Calculated properties

AgC2Li (P-6m2, No. 187), under biaxial strain of -3% in the (0001) plane by MN15-L → reciprocal of the direction-averaged inverse hole effective mass 1.216 mₑ
GeSi13 (Cm, No. 8) by GGA-PBEsol → reciprocal of the direction-averaged inverse hole effective mass 0.210 mₑ
tetragonal SrSnO3 (I4/mcm), -3.6% uniaxial strain along [110], other dimensions held by r²SCAN (remark: doubtful) → reciprocal of the direction-averaged inverse hole effective mass 1.482 mₑ
CdSe2Te2Zn3 (R3m, No. 160) by r2SCAN+rVV10 → reciprocal of the direction-averaged inverse hole effective mass 0.250 mₑ
C6H12N2PdS4 (P-1, No. 2) by EV93 → reciprocal of the direction-averaged inverse hole effective mass 3.250 mₑ
ScKSnS4 (Imma) by AM05 (remark: doubtful: the gap is so narrow that the bands may be inverted) → reciprocal of the direction-averaged inverse hole effective mass 1.433 mₑ
Hg2Pb3S4Se (I-4m2, No. 119), constrained to the Cd3Hg2S4Se lattice by v2-sregTM → reciprocal of the direction-averaged inverse hole effective mass 0.706 mₑ
ordered C2Se0.5S2.5 (Pc, No. 7), at 2 gigapascals by HSE06+D3 (remark: doubtful) → reciprocal of the direction-averaged inverse hole effective mass 2.011 mₑ
AgSe2Y (C2/m, No. 12), under biaxial strain of +3% in the (100) plane by GLLB-SC → reciprocal of the direction-averaged inverse hole effective mass 0.778 mₑ
SnS2 (Fd-3m), at 1 GPa by GLLB-SC → reciprocal of the direction-averaged inverse hole effective mass 0.888 mₑ
Mg2SrTe3 (P-3m1, No. 164) by DFT-LDA → reciprocal of the direction-averaged inverse hole effective mass 0.274 mₑ
Al2Ga2MgO8Zn (Imm2, No. 44), under biaxial strain of -0.5% in the (001) plane by GGA-PBEsol (remark: doubtful) → reciprocal of the direction-averaged inverse hole effective mass 1.973 mₑ
C8H20Cu2I2N4S4 (P-1, No. 2), at 2 gigapascals by rVV10 (remark: doubtful) → reciprocal of the direction-averaged inverse hole effective mass 4.211 mₑ
Ag2SSe3SiZn (Cm, No. 8), under biaxial strain of +2.4% in the (001) plane by r²SCAN (remark: doubtful) → reciprocal of the direction-averaged inverse hole effective mass 0.530 mₑ
SnPSe (Pnna), -1% biaxial strain in the (001) plane by rev-vdW-DF2 (remark: doubtful) → reciprocal of the direction-averaged inverse hole effective mass 0.478 mₑ
Lu2InGa2N5 (I4mm) by r2SCAN+rVV10 → reciprocal of the direction-averaged inverse hole effective mass 0.354 mₑ
cubic Ba2BiO6Ta, at 10 gigapascals by GGA-PBEsol → reciprocal of the direction-averaged inverse hole effective mass 0.340 mₑ
At2Ca (P-3m1, No. 164), (0001) biaxial strain, ε∥ = +3%, ε⊥ = 0 by rev-vdW-DF2 → reciprocal of the direction-averaged inverse hole effective mass 0.540 mₑ, energy difference ΔE with respect to the unstrained lattice 8.006 meV/atom, average in-plane stress (tensile positive) 0.950 GPa
AlNbO6Sr2 (Fm-3m, No. 225), (001) biaxial strain, ε∥ = +3%, ε⊥ = 0 by LMBJ (remark: doubtful) → reciprocal of the direction-averaged inverse hole effective mass 1.425 mₑ
AlAsInP (Pmm2, No. 25), at 6 gigapascals by GLLB-SC → reciprocal of the direction-averaged inverse hole effective mass 0.267 mₑ
CrGaMgO4 (Imma, No. 74) by r²SCAN (remark: not the ground state) → reciprocal of the direction-averaged inverse hole effective mass 2.368 mₑ, largest on-site spin moment 2.862 μ_B, optical transition energy (median) 7.921 eV
Ba3CaHf2Se8 (P-3m1, No. 164) by TPSS → reciprocal of the direction-averaged inverse hole effective mass 0.743 mₑ
C8H8OSe2 (P-1, No. 2), at 0.5 gigapascals by r2SCAN+rVV10 → reciprocal of the direction-averaged inverse hole effective mass 2.082 mₑ
MgSn2Cl6 (C2/m) by r2SCAN+rVV10 → reciprocal of the direction-averaged inverse hole effective mass 1.845 mₑ, polycrystalline shear modulus in the Voigt-Reuss-Hill approximation 7.66 GPa, Hill-averaged Young's modulus 20.27 GPa, ν_VRH 0.323